AgCuPdSn (Pm), (1+1) SL
functional: PET-OMat-S (machine-learned potential)
θ<sub>D</sub>^el: 193.8 K

Ta2Zr2Si3Ge (Pm)
functional: MACE-MPA-0 (machine-learned potential)
remark: doubtful: it relaxed to a cell whose proportions differ from the given one's by over 8%
θ<sub>D</sub>^el: 349.7 K

AgCl<sub>2</sub>Na (P4/mmm), (1+1) SL
functional: GGA-PBE
θ<sub>D</sub>^el: 211.8 K

Li2NbBiO6 (R-3), 1 + 1 superlattice
functional: SevenNet-0 (machine-learned potential)
θ<sub>D</sub>^el: 458.4 K

AsGa<sub>2</sub>P (P-4m2), (3+3) SL
functional: GGA-PBE
θ<sub>D</sub>^el: 370.6 K

Bi<sub>2</sub>Nb<sub>3</sub>P<sub>2</sub>Ta (Pmm2)
functional: PET-OMAD-S (machine-learned potential)
θ<sub>D</sub>^el: 309.5 K

AgCuIn<sub>2</sub>S<sub>2</sub>Se<sub>2</sub> (C2), (1+1) SL
functional: PET-OMat-S (machine-learned potential)
θ<sub>D</sub>^el: 214.3 K

Al<sub>2</sub>AsSb (Pmn2<sub>1</sub>), (2+2) SL
functional: PET-MAD-S 1.6 (machine-learned potential)
θ<sub>D</sub>^el: 323.1 K